Computed values

At the DFT-PBEsol level, Ni2CuSn (space group F-43m) shows a heat of formation of -0.07 eV/atom.
At the DFT (r2SCAN) level, Mg2Fe3Ga (space group R-3m) shows a heat of formation of 0.01 eV/atom.
According to hybrid DFT (HSE06), In3Ga4SbAs6 (space group R3m) (remark: doubtful: it includes the strain energy of another functional's geometry) has a heat of formation of -0.37 eV/atom.
At the r2SCAN-L level, BeAg2GeSe4 (space group Ama2) (remark: doubtful: it includes the strain energy of another functional's geometry) shows a heat of formation of -0.25 eV/atom.
At the hybrid DFT (HSE06) level, NaBiHf2O6 (space group C2/m) shows a heat of formation of -2.55 eV/atom.
According to revTPSS, Sr2Fe2CP2 (space group C2/m) (remark: doubtful: it includes the strain energy of another functional's geometry) has a heat of formation of -0.62 eV/atom.
According to DFT (LDA), Cu10AlPt (space group P-62m) has a heat of formation of -0.10 eV/atom.
At the r2SCAN+D3(BJ) level, C2H9N5S7 (space group P-1) shows a heat of formation of 0.08 eV/atom.
According to DFT-PBEsol, Zr6AlGaP (space group P-6) has a heat of formation of -0.70 eV/atom.
At the TM level, Ru3Ni5 (space group Cmmm) (remark: doubtful: it includes the strain energy of another functional's geometry) shows a heat of formation of 0.15 eV/atom.
According to DFT-PBEsol, SrAg3 (space group P63/mmc) has a heat of formation of -0.18 eV/atom.
At the hybrid DFT (HSE06) level, CdNiC2O6 (space group R-3) (remark: doubtful: it includes the strain energy of another functional's geometry) shows a heat of formation of -1.50 eV/atom.
According to AM05, TaNb2Si3Ge3 (space group C2) (remark: doubtful: it includes the strain energy of another functional's geometry) has a heat of formation of -0.52 eV/atom.
At the DFT-PBEsol level, Ru5Pt3 (space group C2/m) shows a heat of formation of 0.06 eV/atom.
According to MACE-MPA-0 (machine-learned potential), HfNbSnS6 (space group P-31m) (remark: doubtful: it includes the strain energy of another functional's geometry) has a heat of formation of -0.91 eV/atom.
According to DFT (r2SCAN), Ca2N2S (space group C2/c) has a heat of formation of -1.30 eV/atom.